Computed values

crystal	case	theory	remark	result
α-cristobalite SiO2(101) slab with single (Q3) silanols at a coverage of 4.9 nm⁻²	surface O atom (bonded to H and Si, and to Y of the adsorbate; donating an H bond to O; level with the adsorbate-free surface's top heavy atom) beside the adsorbed product of the step O-Y(MeCp)2* + O3 → O-Y(MeCp)(MeCpO3)* (earlier: Y(MeCp)3 binds at O-H and loses MeCp as MeCpH), adsorbed at a surface density of 0.61 × 10¹⁴ per cm²	r²SCAN+rVV10	the product may have lower forms	oxygen–hydrogen bond length 0.97 Å; oxygen–silicon bond length 1.67 Å; bond length between surface O and adsorbate Y 2.48 Å; d(H···O) of the donated H-bond 2.17 Å
bare (101) surface of anatase TiO2	F atom (bonded to Mo; F-Mo 1.83 Å; one of 2 alike) of intact adsorbed MoF6, adsorbed at a surface density of 0.86 × 10¹⁴ per cm²	r²SCAN on r²SCAN+rVV10 geometries	at best metastable, as a reacted form is lower	F Bader charge (ground state) -0.53 e; Bader charge on F in the core-hole state, including the charge of the hole 0.05 e; adsorbate's uptake of Bader electrons in response to core ionisation (overstates the charge transfer) 0.25; range of initial-state F 1s core-level shifts among like atoms (max − min) 0.07 eV